The (001) surface of Y2CuTe (Cmcm) (8.7 Å film) was studied in DFT-HSE06, where its work function equals 3.14 eV.
Within DFT-r2SCAN, an Ir dopant on a Ru site (Ir_{Ru}) in half-Heusler VRuSb (1/8 substitution) is found to have a substitution energy of -0.19 eV.
A S dopant on a Te site (STe) (site 2 of 7) in CdZn₇SeTe₇ (P1, triclinic) (1/14 substitution) was studied in DFT-r2SCAN, where its computed widest gap near the Fermi level equals 1.435 eV and its computed gap between filled and empty levels equals 1.435 eV.
Within DFT (LDA), the BaMgCu(100) surface (P4/nmm, tetragonal) (4.3 Å thick layer) (remark: doubtful: it includes the strain energy of another functional's geometry) is found to have a surface energy of 0.75 J/m².
Within DFT-HSE06, the Ba₂OsH₆(111) surface (Fm3̄m, cubic) (13.8 Å thick layer) is found to have a computed smallest direct gap of 2.456 eV.
A Fe dopant on a Si site (FeSi) (6-fold site) in Pt₂Si₃ (P6₃/mmc, hexagonal) (Fe doping level: 16.7%) was studied in DFT-HSE06, where its density of states within about 0.4 eV of the Fermi level equals 0.278 states/eV per atom, its spin polarisation near the Fermi level equals 5.23 %, its net spin moment of the cell equals 3.336 μB and its largest spin moment on one atom equals 3.607 μB.
Ni substituting for Fe in ScFeC2 (P4/nmm) (1 in 8) was studied in DFT-HSE06, where its density of states within about 0.4 eV of the Fermi level equals 0.258 states/eV per atom, its spin polarisation near the Fermi level equals -2.61 %, its net spin moment of the cell equals 11.65 μB and its largest spin moment on one atom equals 2.146 μB.
A Lu dopant on an Y site (LuY) (6-fold site) in Y₈CP₃Se₃ (R3̄m, rhombohedral) (1/16 substitution) was studied in DFT-r2SCAN, where its density of states within about 0.4 eV of the Fermi level equals 0.454 states/eV per atom.
Within DFT-r2SCAN, Si substituting for Al (next to 8 Al and 4 Zr) in ZrTi2Al5 (I4/mmm) (1 in 25) is found to have a substitution energy of 0.18 eV.
Within DFT-r2SCAN, a neutral In-site vacancy (VIn) (site 2 of 3) in ordered In₀.₇₅Ga₀.₂₅P (I2₁2₁2₁, orthorhombic) (supercell of 32 atoms) (remark: doubtful: the moment doesn't fit the electron count, so bands are partly filled on this k-mesh) is found to have a net spin moment of the cell of 0.847 μB and a largest spin moment on one atom of 0.123 μB.
Within DFT-HSE06, the InB₃N₄(112̄0) surface (P3m1, trigonal) (6.9 Å thick layer) is found to have a computed smallest direct gap of 1.159 eV.
A Te dopant on a P site (TeP) in Sr₂ZnPBi (Cmc2₁, orthorhombic) (Te doping level: 16.7%) was studied in DFT-HSE06, where its computed widest gap near the Fermi level equals 0.318 eV and its computed gap between filled and empty levels equals 0.000 eV.
Within DFT-r2SCAN, the TaMo₃CN(100) surface (Imm2, orthorhombic) (6.4 Å thick layer) is found to have a surface energy of 2.11 J/m².
Within DFT-HSE06, an O dopant on a N site (ON) (site 1 of 2) in Zr₄N₃ (P1̄, triclinic) (1/12 substitution) is found to have a density of states within about 0.4 eV of the Fermi level of 0.318 states/eV per atom.
SrRhZnIn (R3m, rhombohedral) was studied in optPBE-vdW (remark: doubtful: it includes the strain energy of another functional's geometry), where its formation energy equals -0.39 eV per atom.
Sr2Au2Ge3 (Cmcm) was studied in DFT-PBEsol, where its volume equals 22.3 Å³ per atom.
Ti₈Mn₂Co₅Rh (I4/mmm, tetragonal) was studied in DFT-r2SCAN (remark: doubtful), where its magnetic moment equals 0.25 μB per atom.
Within optB88-vdW, the PtCu₆(101̄1) surface (R3̄m, rhombohedral) (3.5 Å thick layer) is found to have a work function of 4.84 eV.
Within DFT-r2SCAN, a Zr dopant on a Hf site (ZrHf) in Hf₂FeIr (Fm3̄m, cubic) (1/16 substitution) is found to have a lattice constant a of 6.434 Å, a mean distance from the doped site to its 8 nearest neighbours of 2.799 Å and a change in volume per atom of 0.222 %.
Within optB88-vdW, the SrAgBi(110) surface (F4̄3m, cubic) (12.5 Å thick layer) is found to have an electron affinity of 3.70 eV.
Within DFT-r2SCAN, an Y dopant on a Ti site (YTi) in baddeleyite-type TiO₂ (Y doping level: 25%) is found to have a net spin moment of the cell of 1 μB and a largest spin moment on one atom of 0.647 μB.
V₅Cr₄Ni (P4/mmm, tetragonal) was studied in DFT-HSE06, where its density of states within about 0.2 eV of the Fermi level equals 0.582 states/eV per atom.
The (100) surface of Cs2MoOBr5 (I4mm) (15.0 Å film) was studied in DFT-HSE06, where its electron affinity equals 4.28 eV.
Within DFT-PBEsol, a neutral H interstitial (Hᵢ) in ordered AlP₀.₄Sb₀.₆ (Imm2, orthorhombic) (30-atom cell, chemical potentials of the pure elements) is found to have a formation energy of 1.07 eV.